Simulation summary

the Bethe-Salpeter equation (on r²SCAN's bands) run on triclinic Hf3SnO8 (space group P1), gap: G0W0 finished: binding energy of the lowest singlet exciton by the Bethe-Salpeter equation = 0.529 eV, height of the first bright exciton above the lowest singlet = 121 meV, separation of the lowest singlet from the first that isn't dark = 0.000 meV, total oscillator strength of the first bright exciton = 0.19 per nm³, best-polarised oscillator strength of the first bright exciton = 0.6 per nm³, height of the lowest singlet exciton above the lowest triplet = 82.3 meV
the Bethe-Salpeter equation (on r²SCAN's bands) run on trigonal ZnGeTeO6 (space group P312) finished: binding energy of the lowest singlet exciton by the Bethe-Salpeter equation = 0.283 eV, best-polarised oscillator strength of the first bright exciton = 0.7 per nm³, total oscillator strength of the first bright exciton = 0.233 per nm³, separation of the lowest singlet from the first that isn't dark = 0.000 meV, height of the first bright exciton above the lowest singlet = 0.000 meV
the Bethe-Salpeter equation (on r²SCAN's bands) run on monoclinic SnO(SO4) (space group C2/c) finished: binding energy of the lowest singlet exciton by the Bethe-Salpeter equation = 1.168 eV, height of the lowest singlet exciton above the lowest triplet = 342.9 meV, best-polarised oscillator strength of the first bright exciton = 1.8 per nm³, total oscillator strength of the first bright exciton = 0.59 per nm³, separation of the lowest singlet from the first that isn't dark = 331 meV, height of the first bright exciton above the lowest singlet = 331 meV
the Bethe-Salpeter equation (on r²SCAN's bands) run on orthorhombic LiGeNbO5 (space group Pnma) finished: binding energy of the lowest singlet exciton by the Bethe-Salpeter equation = 1.501 eV, height of the lowest singlet exciton above the lowest triplet = 275.2 meV, separation of the lowest singlet from the first that isn't dark = 145 meV
the Bethe-Salpeter equation (on r²SCAN's bands) run on trigonal Sc2In4O9 (space group P-3c1) finished: binding energy of the lowest singlet exciton by the Bethe-Salpeter equation = 0.238 eV, height of the lowest singlet exciton above the lowest triplet = 24.0 meV, separation of the lowest singlet from the first that isn't dark = 0.000 meV, height of the first bright exciton above the lowest singlet = 126 meV
the Bethe-Salpeter equation (on r²SCAN's bands) run on hexagonal DyHCl2 (space group P63/mmc) finished: binding energy of the lowest singlet exciton by the Bethe-Salpeter equation = 0.699 eV, height of the lowest singlet exciton above the lowest triplet = 235.3 meV, best-polarised oscillator strength of the first bright exciton = 12.67 per nm³, total oscillator strength of the first bright exciton = 8.45 per nm³, separation of the lowest singlet from the first that isn't dark = 16 meV, height of the first bright exciton above the lowest singlet = 16 meV
the Bethe-Salpeter equation (on r²SCAN's bands) run on orthorhombic MgSeO3 (space group Pnma) finished: binding energy of the lowest singlet exciton by the Bethe-Salpeter equation = 1.174 eV, height of the lowest singlet exciton above the lowest triplet = 859.6 meV, best-polarised oscillator strength of the first bright exciton = 6.9 per nm³, total oscillator strength of the first bright exciton = 2.29 per nm³, separation of the lowest singlet from the first that isn't dark = 123 meV, height of the first bright exciton above the lowest singlet = 123 meV
the Bethe-Salpeter equation (on r²SCAN's bands) run on RbScF4 (space group Pmmn), gap: G0W0 finished: binding energy of the lowest singlet exciton by the Bethe-Salpeter equation = 2.921 eV, separation of the lowest singlet from the first that isn't dark = 0.000 meV, height of the lowest singlet exciton above the lowest triplet = 173.4 meV